DFT results

TcSn2 in I4/m; r2SCAN meta-GGA; energy above the lowest-energy combination of other phases 6 meV atom⁻¹; density of states at the Fermi energy 0.40 per eV per atom
Tc2B2C in P6_3/mmc; r2SCAN meta-GGA; energy above the lowest-energy combination of other phases 42 meV atom⁻¹; density of states at the Fermi energy 0.23 per eV per atom